Calculated properties

Task: estimate the RPBE//rev-vdW-DF2 result for the reaction SiIOC(CH3)(CHC(CH3)(O))* → acac* + SiI* on Ni/Si-terminated NiSi(010) (axes b < a < c) (acac: acetylacetonate) (remark: not checked against measurements).
Answer: reaction energy E_rxn, non-interacting separate adsorbates -0.53 eV

Q: What does DFT (PBEsol) give for the (501) surface of W (Im-3m) (unreconstructed, vicinal to (100)) (remark: not checked against measurements)?
A: The γ_surf is 4.24 J/m2.
In experiments on W (Im-3m), the mean surface energy is 2.9 J/m².

Task: estimate the LAK ΔSCF on r2SCAN geometries result for an O atom (bonded to 1 Ta at 1.99 Å and 2 Hf at 2.11 to 2.34 Å; 2.6 Å from the defect's centre; 1.9 Å into the amorphous HfO2 from the electrode's outer plane) at O on N's site (0.9 Å outside the electrode's outer plane) in a stack of amorphous HfO2 capacitor with TaN(001) electrodes and 4.8 excess O atoms per nm² (remark: atoms' shifts narrowly missed their lab check; one small model of the interface; the stack has a lower, rebuilt form; the shift's zero is unsure by a few tenths of an eV).
Answer: O 1s BE shift (reference: mean peak position in defect-free amorphous HfO2, 3–5.5 Å from the metal) -0.92 eV

Q: What does DFT (r2SCAN) give for an O atom (bonded to 1 In and 3 Zn; 3.83 Å from the defect) at interstitial H (charge -1; as a hydroxyl; nearest metals Zn at 2.5 Å, Zn at 2.6 Å, Ga at 2.7 Å, In at 2.9 Å and Zn at 3.0 Å) in In-Ga-Zn oxide (amorphous, 1:1:2 metal atomic ratio) (remark: not checked against measurements; a learned potential made the glass; metals trap two of the electrons, and in HSE06 such forms are almost never as stable as charge +1; includes a lasting rearrangement of the glass; without the cell's charged background, about 0.2 eV higher per unit of positive charge; with the core hole its sign may differ)?
A: The O 1s BE shift (initial state only) vs. mean O BE of the defect-free film is -0.02 eV and the initial-state O 1s core-level shift (CLS) from the same atom's binding energy in the pristine structure is 0.15 eV.

Q: What does ωB97M-V/SMD//B3LYP-D4 give for Si-Si bond oxidation in an aqueous medium with HO2⁻ as the oxidant (silicon represented by a Si(SiH3)(OH)2-SiH3 cluster) (with 1 more explicit water and 1 M etchant, oxidation over multiple steps) (remark: this method missed its lab check; with so few waters the separated reactants lie too high, so the etchant seems too reactive)?
A: The free energy of the pre-reaction complex with respect to the isolated reactants at 25 °C is -10.5 kJ mol⁻¹, the ΔG(INT) vs. separated reactants (adduct, 25 °C) is -10.8 kJ mol⁻¹, the ΔG(25 °C) for separated reactants → TS2 (Si–Si and O–O cleavage with Si–O formation and H transfer) is 4.5 kJ mol⁻¹ and the G_rel of the product complex (25 °C, reference: infinitely separated reactants) is -557.9 kJ mol⁻¹.

Task: estimate the DD-RSH-CAM result for interstitial Ru in 2H-MoTe2 (P63/mmc) (remark: a lower state may be missing; unreliable, as a larger cell changes the relaxation energy greatly; this method missed its lab check on levels).
Answer: relaxation energy for hole capture in charge state -1 0.34 eV and average phonon energy ⟨ħω⟩ for hole trapping at a defect of charge -1 22 meV

Q: What does ωB97M-V/SMD//B3LYP-D4 give for the aqueous oxidation of the Si-Sb bond of SiH2(OH)-SbH2 (a cluster model of antimony-doped silicon) by HO2⁻ (3 further explicit waters, etchant at 1 mol/L, multistep oxidation) (remark: this method missed its lab check)?
A: The overall free-energy barrier ΔG‡ (25 °C, largest climb from the reactants or any earlier minimum, even an off-pathway one) is 53.4 kJ mol⁻¹ and the log10(k_Eyring/s⁻¹) per bond at 25 °C with 1 mol/L etchant is 3.4.

Q: What does binary-encounter-Bethe (BEB) theory on Hartree-Fock orbitals with an ωB97M-V threshold give for gaseous GeF4(NMe3) (name: tetrafluoro(trimethylamine)germanium) (remark: this method missed its lab check)?
A: The maximum total electron ionization cross section σ_max is 15.1 Å².

Task: estimate the ωB97M-V/C-PCM//B3LYP-D4 result for the aqueous-phase oxidation of GeF3-SnH3 (a cluster representing GeSn) at the Ge-Sn bond by the HO2⁻ ion (3 extra explicit H2O, [etchant] = 1 M, multistep oxidation, not the lowest path found) (remark: this method missed its lab check; rough, as a constrained structure stands in for a saddle; probably too high, as this functional overestimates saddles with a long O-O bond).
Answer: largest free energy barrier at 25 °C measured from the reactants or any preceding minimum 79.1 kJ mol⁻¹

Task: estimate the optB86b-vdW on r2SCAN geometries result for indium at the iridium position in IrSi (Pnma, No. 62) (remark: not checked against measurements).
Answer: defect formation energy of dissolved In, chemical potentials fixed by bulk In and bulk Ir 1.72 eV

Task: estimate the ωB97M-V//ωB97X-D3(BJ) result for the product-side complex on the gas-phase ligand-exchange pathway from TiH2Cl2 + SiH4 to TiH3Cl + SiH3Cl (calculated as a singlet) (remark: not checked against measurements).
Answer: relative enthalpy ΔH at 298 K (isolated reactants taken as zero) 88.0 kJ mol⁻¹

Q: What does DFT (PBEsol) give for Ar_i diffusion in MgO (Fm-3m, No. 225) (path: the lowest for long-range travel, charge 0) (remark: not checked against measurements)?
A: The E_m is 0.46 eV.

Q: What does LAK on r2SCAN geometries give for a Zn atom (bonded to 4 O; 3.26 Å from the defect) at an O vacancy (charge 0; the missing O was bonded to 4 Zn; nearest metals Zn at 1.6 Å, Zn at 1.7 Å, Zn at 1.7 Å, Zn at 2.0 Å and Zn at 3.1 Å) in amorphous Ga-Zn oxide (Ga:Zn = 1:5) (remark: such values missed their lab check; a learned potential made the glass)?
A: The ⁶⁷Zn C_Q is 28.9 MHz.

Q: What does a mean-field microkinetic model on r2SCAN+rVV10//rev-vdW-DF2 (worse than guessing on published processes) give for thermal MoSi2 ALD (Mo(CO)6 → Si3H8) on the Si-terminated (10-11) face of hexagonal-phase MoSi2 (doses: 10 Pa for 2 s then 100 Pa for 10 s, with 5 s purges) (remark: this model missed its lab check; the model has no sink for the precursor's carbon, so any that stays limits growth; no growth of MoSi2; that may be false, as this functional puts deposition too far uphill)?
A: The net Mo GPC at 400 °C is 0.00 atoms/nm² and the net Si GPC at 400 °C is 0.00 atoms/nm².

Q: What does DFT (r2SCAN) give for iodine-doped SnO2 (space group P42/mnm) with 3.12% of the oxygen substituted (1.7×10²¹ dopant atoms/cm³) (supercell with periodic neutral dopants, lattice constants from r2SCAN for the undoped host, m site, no spin-orbit) (remark: not checked against measurements; the host is distorted throughout the cell; another form is close in energy, and other methods may prefer it)?
A: The free-electron density normalized to the dopant density (n/N_dop) is 1.

Q: What does r2SCAN+rVV10 on rev-vdW-DF2 geometries give for an ordered monolayer of the thiol C11H24S (R-SH → RS* + ½ H2, R = undecyl) on pristine Al(111) (remark: not checked against measurements; a thicker slab binds a little more weakly; a small difference, which magnifies errors)?
A: The grafting energy per additional molecule between grafting densities of 3.63 and 4.15 nm⁻² (negative = favourable) is -1.5 eV and the grafting energy per additional molecule between grafting densities of 4.15 and 4.84 nm⁻² (negative = favourable) is -1.4 eV.

Task: estimate the HSE06 on r2SCAN geometries result for an O atom (bonded to 3 In; 3.11 Å from the defect) at an O vacancy holding two H (charge +2; as one H on metal and a hydroxyl; the missing O was bonded to 2 In and 1 Ga; nearest metals Ga at 1.9 Å, In at 2.2 Å, In at 2.2 Å, In at 3.4 Å and In at 3.7 Å) in amorphous In-Ga oxide (In:Ga = 2:1) (remark: such values missed their lab check; a learned potential made the glass).
Answer: ¹⁷O quadrupolar coupling constant C_Q 3.51 MHz

Task: estimate the hybrid DFT (HSE06) result for cobalt at the germanium position in rutile GeO2 (charge 0, spin 1/2, about D2h symmetry, nucleus: Ge with 6 O at 1.87 to 1.92 Å, 3.42 Å from the atom with the most spin, mean of 4 alike).
Answer: germanium-73 quadrupole coupling constant (QCC) 18.1 MHz, asymmetry parameter η 0.78 and N↑ − N↓ in the atom's Voronoi cell 0.000 electrons

Q: What does rev-vdW-DF2 give for adsorbed CH2OH on Ir(211) bearing 1.6 preadsorbed 1,1,1,5,5,5-hexafluoroacetylacetonate (hfac) groups per nm² (1.82 nm² cell, hfac: hexafluoroacetylacetonate) (remark: this method missed its lab check on clean surfaces)?
A: The formation energy referenced to gas-phase CH4, H2O and H2 is -0.12 eV.

Q: What does harmonic transition-state theory on rev-vdW-DF2 give for the dissociation of adsorbed SiH2Cl2 into adsorbed SiHCl2 and H on O-covered, Si-terminated tetragonal WSi2(112) (14.5 O nm⁻²) (cell cross-section 1.24 nm^2) (remark: this method missed its lab check on clean surfaces' barriers; the surface itself rearranges; it may split as it lands; the layer has a lower arrangement that the search missed; the barrier may be too high, as the path starts above the reactants' lowest state; the layer rearranges into a higher form than its reference, and a lower one may exist; may include a further rebuilding of the surface)?
A: The log₁₀ of the forward rate constant k_f (s⁻¹) at 200 °C is -14.2, the log₁₀ of the forward rate constant k_f (s⁻¹) at 300 °C is -9.5 and the log₁₀ of the forward rate constant k_f (s⁻¹) at 400 °C is -6.3.

Q: What does optB88-vdW//rev-vdW-DF2 give for atomic H adsorbed on Al-terminated RuAl(100) precovered with 2.5 (EtCp) per nm² (cell cross-section 1.61 nm^2) (remark: the same calculation in rev-vdW-DF2 missed its lab check on clean surfaces; the layer rearranges into a higher form than its reference, and a lower one may exist; the search may have missed a lower arrangement of the layer)?
A: The ΔE_form, H2(g) reference is 0.13 eV.

Task: estimate the HSE06 ΔSCF on r2SCAN geometries result for an In atom (with a share of the trapped electrons; neighbours O at 2.07, 2.25, 2.27 and 2.30 Å; nearest metal In at 2.75 Å; 1.87 Å from the defect) at an O vacancy with one H 2.5 Å away (charge -1; as H on metal; the missing O was bonded to 3 In; the metals nearest to the vacant site are In at 1.6 Å, In at 1.9 Å, In at 2.2 Å, Ga at 3.2 Å and In at 3.5 Å) in amorphous In-Ga mixed oxide with a molar In-to-Ga ratio of 1:1 (remark: not checked against measurements; a learned potential made the glass; metals trap two of the electrons, and in HSE06 such forms are almost never as stable as charge +1; without the cell's charged background, about 0.2 eV higher per unit of positive charge).
Answer: In 3d core-level shift (CLS) from the mean In binding energy in the pristine film -0.11 eV

Q: What does DFT (r2SCAN) give for an O atom (bonded to 2 In and 2 Zn; 2.91 Å from the defect) at an O vacancy holding one H (charge -1; as H on metal; the missing O was bonded to 1 In, 1 Ga and 2 Zn; nearest metals Ga at 1.5 Å, Zn at 1.9 Å, In at 2.0 Å, Zn at 2.7 Å and Zn at 2.8 Å) in amorphous In-Ga-Zn oxide (In:Ga:Zn = 5:1:6) (remark: not checked against measurements; a learned potential made the glass; it may ionize in a larger cell; metals trap two of the electrons, and in HSE06 such forms are almost never as stable as charge +1; without the cell's charged background, about 0.2 eV higher per unit of positive charge; with the core hole its sign may differ)?
A: The O 1s BE shift (initial state only) vs. mean O BE of the defect-free film is 0.10 eV and the initial-state O 1s core-level shift (CLS) from the same atom's binding energy in the pristine structure is 0.14 eV.

Task: estimate the r2SCAN+rVV10 result for the removal of one surface atom as RuCl4(g) on initially bare Ru(10-10), after adsorbing 8.7 Cl per nm² (0.92 nm² cell) (remark: not checked against measurements; an upper bound; its electronic state is in doubt; r2SCAN+rVV10's magnetism here may be an artefact).
Answer: minimum removal energy over the sites sampled, any ligands coming from the surface 9.32 eV